Calculated properties

[DFT-HSE06] TaCrGaC (space group #164): density of states within about 0.2 eV of the Fermi level = 0.293 states/eV per atom
[DFT-PBEsol] Sr2Pd2Bi3 (space group C2/m), (100) surface, 5.3 Å film: density of states within about 0.2 eV of the Fermi level = 0.330 states/eV per atom
[DFT-HSE06] Fe2Co2Ni(11-20) surface (space group #160), 7.4 Å thin film: density of states within about 0.2 eV of the Fermi level = 0.224 states/eV per atom, spin polarisation near the Fermi level = 9.10 %, largest spin moment on one atom = 3.379 μB
[r2SCAN+rVV10] BaPt2AsSb (space group P21/m), (010) surface, 9.3 Å film: density of states within about 0.2 eV of the Fermi level = 0.422 states/eV per atom
[r2SCAN+SOC] Au2AgIn(100) surface (space group #119), 10.2 Å thin film (remark: doubtful): density of states within about 0.2 eV of the Fermi level = 0.292 states/eV per atom
[DFT-r2SCAN] Zr2Pd2Au (space group Cmcm): density of states within about 0.2 eV of the Fermi level = 0.600 states/eV per atom
[BEEF-vdW] MgAu2Bi(110) surface (space group #123), 7.3 Å thin film: density of states within about 0.2 eV of the Fermi level = 0.385 states/eV per atom
[r2SCAN+SOC] Hf3Pt2PdZnIn2(010) surface (space group #38), 6.4 Å thin film: density of states within about 0.2 eV of the Fermi level = 0.950 states/eV per atom
[HSEsol] MnAuAg (space group #107): density of states within about 0.2 eV of the Fermi level = 0.297 states/eV per atom, spin polarisation near the Fermi level = -21.21 %, largest spin moment on one atom = 4.341 μB
[DFT-HSE06] La3FeGa3Ge2(10-10) surface (space group #189), 12.3 Å thin film (remark: doubtful): density of states within about 0.2 eV of the Fermi level = 0.147 states/eV per atom
[vdW-DF-cx] ZrIrP(100) surface (space group #62), 16.2 Å thin film: density of states within about 0.2 eV of the Fermi level = 0.327 states/eV per atom
[BEEF-vdW] Rh2In5 (space group #12): density of states within about 0.2 eV of the Fermi level = 0.312 states/eV per atom
[DFT-r2SCAN] BaCaSn, (001) film, about 10 Å thick, with Pd for the outermost Ba: density of states within about 0.2 eV of the Fermi level = 0.489 states/eV per atom
[TM] Pd3Se(100) surface (space group #63), 3.8 Å thin film: density of states within about 0.2 eV of the Fermi level = 0.900 states/eV per atom
[HSE12s] VSn2, (0001)-oriented slab, thickness ~7 Å, Pb replacing the outermost Sn atoms (remark: doubtful): density of states within about 0.2 eV of the Fermi level = 0.384 states/eV per atom, spin polarisation near the Fermi level = -40.75 %
[DFT-r2SCAN] PdNi2Al3(110) surface (space group #123), 10.3 Å thin film: density of states within about 0.2 eV of the Fermi level = 0.431 states/eV per atom
[DFT-PBEsol] IrCo2NiGa4(11-20) surface (space group #166), 10.3 Å thin film: density of states within about 0.2 eV of the Fermi level = 0.553 states/eV per atom, spin polarisation near the Fermi level = -0.66 %, largest spin moment on one atom = 0.107 μB
[DFT-PBEsol] Ta4GaAlC2(11-20) surface (space group #187), 7.7 Å thin film: density of states within about 0.2 eV of the Fermi level = 0.641 states/eV per atom
[vdW-DF3-opt2] RhNi2Zn3 (space group #123): density of states within about 0.2 eV of the Fermi level = 0.344 states/eV per atom
[DFT-HSE06] CrMnAl2 (space group P4mm), (110) surface, 10.2 Å film: density of states within about 0.2 eV of the Fermi level = 0.323 states/eV per atom
[DFT-r2SCAN] ZrIn2Ga (space group I4/mmm), (100) surface, 6.1 Å film: density of states within about 0.2 eV of the Fermi level = 0.590 states/eV per atom
[SCAN+rVV10] rutile MoO2(110) surface, 6.9 Å thin film: density of states within about 0.2 eV of the Fermi level = 0.468 states/eV per atom
[HSE12] V2Pt(001) surface (space group #139), 11.8 Å thin film: density of states within about 0.2 eV of the Fermi level = 0.801 states/eV per atom
[vdW-DF3-opt1] Ti4Ru5Al(101) surface (space group #123), 6.0 Å thin film: density of states within about 0.2 eV of the Fermi level = 0.523 states/eV per atom
[DFT-HSE06] Nb, (001)-oriented slab, thickness ≈ 14 Å: density of states within about 0.2 eV of the Fermi level = 0.905 states/eV per atom
[DFT-PBEsol] Sc4InGaN2(11-20) surface (space group #187), 6.4 Å thin film: density of states within about 0.2 eV of the Fermi level = 0.765 states/eV per atom
[DFT-HSE06] TaW5(100) surface (space group #12), 4.8 Å thin film: density of states within about 0.2 eV of the Fermi level = 1.003 states/eV per atom
[r2SCAN+SOC] BaPdP (space group I41md), (100) surface, 4.4 Å film (remark: doubtful): density of states within about 0.2 eV of the Fermi level = 0.476 states/eV per atom
[r2SCAN-L] MgHf2Ir3 (space group #123): density of states within about 0.2 eV of the Fermi level = 0.415 states/eV per atom
[DFT-HSE06] ScZnIn2, (001)-oriented slab, ~7 Å thick ({0001} of the parent hexagonal lattice), outermost In replaced by Mg: density of states within about 0.2 eV of the Fermi level = 0.530 states/eV per atom
[DFT-PBEsol] PtPd8As2(110) surface (space group #12), 3.8 Å thin film: density of states within about 0.2 eV of the Fermi level = 0.800 states/eV per atom
[HSE06+D3(BJ)] La2SeSTe4 (space group #38), nanosheet, 2L: density of states within about 0.2 eV of the Fermi level = 0.144 states/eV per atom